(010)-oriented Ge2SiSn surface (space group No. 26), 21.3 Å layer with hydrogen surface passivation by LAK -> calculated bandgap energy 0.6 eV
KNa2VO4 (space group I-42m), (100) surface, 5.7 Å film by HSE03 -> calculated bandgap energy 4.7 eV
AsIn2P (space group No. 29) by HSE06 hybrid DFT (remark: doubtful: the gap is so narrow that the bands may be crossed or inverted) -> calculated bandgap energy 0.1 eV
(11-20)-oriented PbSe2Sr surface (space group No. 166), 8.7 Å thick layer by DFT (PBEsol) -> calculated bandgap energy 1.8 eV
(10-10)-oriented BaLi2Mg2Si2 surface (space group No. 166), 6.5 Å thick layer by r2SCAN meta-GGA -> calculated bandgap energy 0.0 eV
RbNbAsO5Cl (space group P4/nmm) by r2SCAN meta-GGA -> calculated bandgap energy 3.7 eV
(010)-oriented AsLaS surface (space group No. 62), 7.9 Å thick layer by HSEsol -> calculated bandgap energy 0.4 eV
FeNiPdPt (space group No. 160) by HSE06 hybrid DFT -> calculated bandgap energy 0.0 eV
As4W5, thin (110)-oriented layer, approx. thickness 14 Å, Bi instead of the outermost As by HSE06 hybrid DFT -> calculated bandgap energy 0.0 eV
(110)-oriented AgAuIn surface (space group No. 107), 15.2 Å thick layer by r2SCAN+SOC -> calculated bandgap energy 0.0 eV
CPRu2Y (space group No. 63) by HSE06 hybrid DFT -> calculated bandgap energy 0.0 eV
AsCdCs2MgSb (space group No. 24) by rev-vdW-DF2 -> calculated bandgap energy 0.3 eV